[r2SCAN meta-GGA] Ti5Li3 [P4/mmm, No. 123]: lowest optical-branch frequency at the BZ center (negative for an imaginary mode) = 28.16 cm-1
[rVV10] Hf4VS8Te2 [P3m1, No. 156]: lowest optical-branch frequency at the BZ center (negative for an imaginary mode) = 12.39 cm-1